DFT results

In experiments on bulk VSi2 (P6222), the band gap is 0 eV (a metal, no gap). We ran HISS on the (11-20) surface of C40 VSi2 (P6222) (9.8 Å film) and found that its calculated band gap is 0.00 eV.
When the (110) surface of VMo4Ir5 (P4/mmm) (5.8 Å film) is calculated with r2SCAN, the N(E) within ~0.2 eV of E_F is 1.020 states/eV per atom.
We ran SCAN+rVV10 on a Hg(In) center in Pb2InLiO6 (R3, No. 146) (1 out of 4) (remark: doubtful: it includes the strain energy of another functional's geometry) and found that its energy of substitution is 5.20 eV.
When Bi2Sn2Cu3Au(11-20) (P3m1, No. 156) (film thickness 8.6 Å) is calculated with r2SCAN, the γ_surf is 0.67 J m⁻².
When Ni3Pt2Co2 (R-3m, No. 166) is calculated with EAM (force field), the elastic stiffness c44 is 56.14 GPa and the ν_VRH is 0.353.
When β-CdUO4(010) (film thickness 7.1 Å) is calculated with PBEsol, the γ_surf is 0.30 J m⁻².
When bulk Ta2C (hexagonal L'3 type, P63/mmc) is measured, the band gap is 0 eV (a metal, no gap). When tantalum hemicarbide(10-10) (P-31m, No. 162) (film thickness 12.4 Å) is calculated with PBEsol, the calculated band gap is 0.00 eV.
When Ru2WTa3(101) (P4/mmm, No. 123) (film thickness 9.0 Å) is calculated with PBEsol+DMFT, the largest screened d-shell local moment in the paramagnetic phase is 0.097 μ_B, the largest instantaneous d-electron local moment is 1.506 μ_B and the m*/m_band is 1.058.
We ran r2SCAN on Ti4Mg4SrBaO14 (Cm, No. 8) and found that its enthalpy of formation is -3.21 eV atom⁻¹.
When a sheet of TeAsCl is calculated with WC (remark: doubtful), the VBM depth below vacuum is 6.76 eV.
When a Ni(Ge) center in β-molybdenum digermanide (I4/mmm, No. 139) (1 out of 18) is calculated with r2SCAN, the N(E) within ~0.4 eV of E_F is 0.392 states/eV per atom.
When a neutral Zr(Pd) center in PdZr2S4 (I41/amd, No. 141) (28 atoms/cell) is calculated with HSE06 (remark: doubtful: the moment doesn't fit the electron count, so bands are partly filled on this k-mesh), the calculated occupied-unoccupied gap is 0.000 eV, the net spin magnetic moment per cell is 0.500 μ_B and the max. atomic spin moment m_s is 0.209 μ_B.
When an Au(Pt) center in half-Heusler PtLuSb (1 out of 8) is calculated with r2SCAN, the a is 6.520 Å, the average distance from the impurity site to the 8 nearest atoms is 2.866 Å and the atomic volume change ΔΩ/Ω_0 is 1.272 %.
When ScLa5As2S (Cm, No. 8) is calculated with AM05, the N(E) within ~0.4 eV of E_F is 1.146 states/eV per atom.
When a neutral O(i) center in Ga5In3Se4S4 (P1, No. 1) (32-atom simulation cell, with respect to the elemental phases) is calculated with SevenNet-0 (machine-learned potential) (remark: doubtful: it includes the strain energy of another functional's geometry), the E_form is -1.23 eV.
When the (110) surface of MgY5Sc4 (P4/mmm) (4.9 Å film) is calculated with HSE06, the calculated band gap is 0.00 eV.
We ran r2SCAN+SOC on a neutral P(i) center in AlGa3P3Sb (Pmm2, No. 25) (32-atom simulation cell, with respect to the elemental phases) and found that its E_form is 3.32 eV.
We ran LDA on MoAl2Cu3 (C2) (remark: doubtful: it includes the strain energy of another functional's geometry) and found that its enthalpy of mixing ΔH_mix from the R32 end members MoAl5 and MoCu5 is -36.57 meV atom⁻¹.
We ran HSE06 on InHBr(001) (C2/m, No. 12) (film thickness 17.9 Å) and found that its calculated band gap is 2.79 eV.
We ran r2SCAN on CrNbSi(10-10) (P-62m, No. 189) (film thickness 22.8 Å) and found that its net magnetic moment μ is 0.21 μB per atom.
We ran HISS+SOC on AlGa4P3As2 (R3m, No. 160) and found that its calculated band gap is 2.18 eV.
We ran r2SCAN on Ni3Ta(0001) (R-3m, No. 166) (film thickness 6.4 Å) and found that its γ_surf is 2.44 J m⁻².
We ran PBEsol on GaZn2PN4(100) (I-4, No. 82) (film thickness 8.9 Å) and found that its γ_surf is 2.80 J m⁻².
We ran r2SCAN-L on a neutral Vac(Sb) center in CaSb (P63/mmc, No. 194) (32-site supercell, μ_Sb at the Sb-rich limit) (remark: doubtful: it includes the strain energy of another functional's geometry) and found that its E_form is 0.72 eV.